First-principles data

According to r2SCAN+U, AtNiO6Pb in P312 has a formation enthalpy of -0.7 eV per atom.
At the r2SCAN meta-GGA level, Ca2Ir12P7 in P-3 shows a formation enthalpy of -0.7 eV per atom.
At the r2SCAN meta-GGA level, Pd12ScY3 in P4/mmm shows a formation enthalpy of -0.9 eV per atom.
At the r2SCAN meta-GGA level, CeInOS2 in P4/nmm shows a formation enthalpy of -2.1 eV per atom.
According to r2SCAN+rVV10, cesium tetrabromopalladate(II) in P4/mmm has a formation enthalpy of -1.4 eV per atom.
At the r2SCAN meta-GGA level, Rh8Sb2Sn in Immm shows a formation enthalpy of -0.3 eV per atom.
At the r2SCAN meta-GGA level, In3La10Te3 in P-62m shows a formation enthalpy of -0.9 eV per atom.
At the r2SCAN meta-GGA level, AlMo2V2 in C2/m shows a formation enthalpy of -0.2 eV per atom.